Task: estimate the HSE06 ΔSCF on r2SCAN+rVV10 geometries result for a Cl atom (bonded to Al) of intact adsorbed AlCl3 on bare (-111) surface of monoclinic HfO2 (surface coverage 0.76 nm⁻²) (remark: not checked against measurements).
Answer: Cl 2p3/2 binding energy minus that of Cl bonded to Al in gaseous AlCl3 -2.24 eV